Within DFT (r2SCAN), a metal with a share of the trapped electrons at an O vacancy holding one H (charge -1; with two electrons trapped on metals) in amorphous In-Ga-Zn oxide (In:Ga:Zn = 3:2:1) (remark: such values missed their lab check, which had only other elements; a learned potential made the glass; most sites may ionize in a larger cell; some sites include a lasting rearrangement of the glass; most sites are probably less stable than at charge +1) is found to have a mean abs(C_Q) of ¹¹⁵In over 3 sites coordinated by 4 O and 1 H of 286 MHz and a mean abs(C_Q) of ¹¹⁵In bonded to 5 O (10 sites) of 173 MHz.